Calculated properties

When orthorhombic PtCu5 intermetallic (Pmmm, orthorhombic) is calculated with DFT (PBE), the ρ is 11.18 g cm⁻³, the average distance from each atom to its closest neighbor is 2.560 angstrom, the unit-cell edge length a is 2.686 angstrom, the lattice parameter b is 3.600 angstrom, the c-axis lattice parameter is 7.879 angstrom and the average Cu-site bond length (12 nearest neighbors) is 2.613 angstrom.